RPBE-D3//r2SCAN+rVV10 gives SiHCl$_{3}$ adsorption on fluorinated β-Ga$_{2}$O$_{3}$(010) (2.9 F_t and 8.7 F_br per nm²) (undissociated, 0.73 molecules/nm²) (remark: not checked against measurements; the surface is metastable, as it has a lower form; at best metastable, as a reacted form is lower in r2SCAN+rVV10) an adsorption energy, negative when adsorption is favourable of -0.29 eV.
rev-vdW-DF2 gives the AlBr$_{3}$ adsorption complex on clean Cu(111) (undissociated, 1.14 molecules/nm²) (remark: the same calculation in r2SCAN+rVV10 missed its lab check; counts from the monomer, though the vapour can be largely dimers) an adsorption energy, negative when adsorption is favourable of -1.61 eV.
rev-vdW-DF2 predicts that MoO2I2 adsorbed on Mo(110) (remark: this method missed its lab check) has a surface binding energy of the adsorbate, E$_{b}$ (negative if bound) of -6.28 eV and an E$_{f}$ (vs. Mo(s), HI(g), H$_{2}$O(g), H$_{2}$(g)) of -6.85 eV.
r2SCAN+rVV10 gives Ta(NMe2)5 adsorbed on fluorinated monoclinic HfO2(-111), with 18.3 F per nm² (coverage 0.76 per nm², intact) (remark: not checked against measurements; the surface is metastable, as it has a lower form; a bond of the surface opens) an adsorption energy, negative when adsorption is favourable of -1.90 eV.
r2SCAN+rVV10 predicts that N$_{2}$ adsorbate on a free graphene layer (undissociated, 0.77 molecules/nm²) has an adsorption energy, negative when adsorption is favourable of -0.12 eV.
ωB97M-V//r2SCAN+rVV10 gives Ru(EtCp)2 adsorbed on bare Ge(100), with buckled dimers (p(2×2)) (coverage 0.78 per nm², intact) (remark: the same calculation in r2SCAN+rVV10 missed its lab check) an adsorption energy, negative when adsorption is favourable of -1.13 eV.
RPBE//rev-vdW-DF2 predicts that NbBr$_{4}$ adsorbed on the Si-terminated NbSi$_{2}$(10$\bar{1}$2) surface (remark: the same calculation in rev-vdW-DF2 missed its lab check) has a surface binding energy of the adsorbate, E$_{b}$ (negative if bound) of -1.64 eV and a formation energy referenced to solid Nb and gas-phase HBr and H$_{2}$ of -4.36 eV.
r2SCAN+rVV10//rev-vdW-DF2 gives cyclo[C(CHCH3)CHCHCHCH] adsorbed on Si-terminated CoSi2(111) precovered with 16.1 Si per nm² (1.49 nm² of surface per periodic cell) (remark: the same calculation in rev-vdW-DF2 missed its lab check on clean surfaces) a surface binding energy of the adsorbate, E$_{b}$ (negative if bound) of -2.34 eV.
vdW-DF2 predicts that benzotriazole adsorbed on bare θ-TaN(0001), ending in Ta (undissociated, 1.12 molecules/nm²) (remark: the same calculation in r2SCAN+rVV10 missed its lab check; the surface is metastable, as it has a lower form) has an adsorption energy, negative when adsorption is favourable of -2.65 eV.
r2SCAN+rVV10 predicts that CHF$_{3}$ on Si-CH$_{3}$-terminated α-cristobalite SiO$_{2}$(101) (4.9 Si-CH$_{3}$ per nm²) (undissociated, 0.61 molecules/nm²) (remark: not checked against measurements) has an adsorption energy, negative when adsorption is favourable of -0.28 eV.
ωB97M-V//r2SCAN+rVV10 predicts that atomic fluorine adsorbed on the AlN(10$\bar{1}$0) surface with one NH$_{2}$ on each topmost Al atom and one H on each topmost N atom (at an adsorbate coverage of 1.08 per square nanometre) (remark: not checked against measurements) has an adsorption energy, negative when adsorption is favourable of -2.27 eV and a ΔE$_{ads}$ relative to ½ F$_{2}$(g) of -1.45 eV.
r2SCAN+rVV10//rev-vdW-DF2 gives O$_{2}$ on Ru(0001) (remark: the same calculation in rev-vdW-DF2 missed its lab check; some starts fell apart, so it may be short-lived) a surface binding energy of the adsorbate, E$_{b}$ (negative if bound) of -0.82 eV and a formation energy ΔE$_{f}$ with respect to gaseous H$_{2}$O and H$_{2}$ of 4.15 eV.
r2SCAN+rVV10 gives EtSH adsorbed on amorphous InGaZnO4 with 6.9 OH per nm² (undissociated, 0.86 molecules/nm²) (remark: not checked against measurements; one small patch, and a learned potential made the glass; the surface is metastable, as it has a lower form) an adsorption energy, negative when adsorption is favourable of -0.82 eV.
HSE06-D3//r2SCAN+rVV10 gives SiH$_{4}$ at the mono-H-terminated Si(110) surface, one H per topmost Si (undissociated, 0.80 molecules/nm²) (remark: not checked against measurements) an adsorption energy, negative when adsorption is favourable of -0.21 eV.
r2SCAN+rVV10 predicts that the ethanethiol/Rh(111) adsorption system with a bare substrate surface (undissociated, 1.01 molecules/nm²) (remark: this method missed its lab check; at best metastable, as a reacted form is lower in r2SCAN+rVV10) has an adsorption energy, negative when adsorption is favourable of -1.81 eV.
RPBE-D3//r2SCAN+rVV10 predicts that atomic Cl adsorbed on chlorinated rutile TiO2(110), with 2.6 terminal Cl and 2.6 bridging Cl per nm² (at an adsorbate coverage of 0.87 per square nanometre) (remark: not checked against measurements; depends on the slab's thickness; a bond of the surface opens) has an adsorption energy, negative when adsorption is favourable of -0.99 eV and a ΔE$_{ads}$ relative to ½ Cl$_{2}$(g) of 0.30 eV.